* monoclinic ZrO2 [P21/c], Ge on Zr's site next to N on O's site, charge +1, on the O site with 3 Zr at 2.05 to 2.16 Å, atom: Zr with 6 O at 2.03 to 2.30 Å and 1 N at 2.26 Å, 2.3 Å from the defect: r2SCAN ΔSCF (remark: such values missed their lab check, which had only other elements) core-level Zr 3d binding-energy shift (relative to the perfect crystal) 0.10 eV, initial-state part of the Zr 3d shift (relative to the perfect crystal) 0.17 eV, final-state (screening) part of the Zr 3d shift (relative to the perfect crystal) -0.07 eV